Calculated properties

Within PBEsol on HSE06 geometries, a C-on-Si antisite defect adjacent to Cl replacing C in 4H-SiC (No. 186) (4H polytype, charge 0, spin 1/2, on the hexagonal site of C and the quasi-cubic site of Si, about Cs symmetry, nucleus: C with 4 Si at 1.83 to 1.91 Å, 1.83 Å from the atom with the most spin, mean of 2 alike) is found to have an isotropic ¹³C hyperfine coupling a of 21.7 MHz, an axial ¹³C hyperfine coupling b (A∥ = a + 2b) of 1.91 MHz and a net spin on the atom (in its Voronoi cell) of 0.031 electrons.
Within DD-PBE0 on HSE06 geometries, the Sn–vacancy pair in cubic diamond (C) (charge -1, spin 1/2, about C2h symmetry, nucleus: C with 3 C at 1.51 to 1.52 Å and 1 Sn at 2.09 Å, with the most spin, mean of 4 alike) is found to have an isotropic ¹³C hyperfine coupling a of 64.7 MHz, an axial ¹³C hyperfine coupling b (A∥ = a + 2b) of 22.3 MHz and a net spin on the atom (in its Voronoi cell) of 0.188 electrons.